Calculated properties

Crystal; Space group; Case; Theory; Remark; Result
monoclinic HfO₂; P2₁/c, no. 14; Ta–Y complex (Ta(Hf)–Y(Hf)), charge 0, atom: Ta with 7 O at 1.91 to 2.21 Å, part of the defect; HSE06 ΔSCF on r2SCAN geometries; "such values missed their lab check, which had only other elements; the frozen core may make Ta's shifts 10 to 20% too large"; Ta 4f core-level shift with respect to Ta_Hf in the +1 charge state -0.31 eV
HfZrO₄; Pc, no. 7; Ta–H complex (Ta(Hf)–Hᵢ), polar orthorhombic phase, Hf and Zr in alternate (001) planes, charge 0, atom: Ta with 1 H at 1.78 Å and 7 O at 1.99 to 2.23 Å, part of the defect; r2SCAN ΔSCF; "such values missed their lab check, which had only other elements; the frozen core may make Ta's shifts 10 to 20% too large"; "Ta 4f core-level shift with respect to Ta_Hf in the +1 charge state -0.78 eV; initial-state contribution to the Ta 4f core-level shift relative to substitutional Ta on the Hf site in charge state +1 -0.62 eV; final-state component of the Ta 4f CLS (vs. Ta_Hf with q = +1) -0.16 eV"
baddeleyite (ZrO₂); -; Ga–Ta complex (Ga(Zr)–Ta(Zr)), charge 0, atom: Ta with 7 O at 1.94 to 2.28 Å, part of the defect; HSE06 ΔSCF on r2SCAN geometries; "such values missed their lab check, which had only other elements; the frozen core may make Ta's shifts 10 to 20% too large"; Ta 4f core-level shift with respect to Ta_Zr in the +1 charge state -0.39 eV